Computed values

reaction AlH3(N(CH3)3)* → AlH2(N(CH3)3)* + H* on Rh(111) precovered with 1.3 hfac per nm², 1.57 nm² cell, hfac: hexafluoroacetylacetonate
functional: r2SCAN+rVV10//rev-vdW-DF2
remark: the same calculation in rev-vdW-DF2 missed its lab check on clean surfaces' barriers; the slab's lower magnetic state isn't used; the clean surface's value is doubtful; the clean surface's cell may differ in width
transition-state energy relative to that on the clean surface, both referenced to the gas phase: -0.54 eV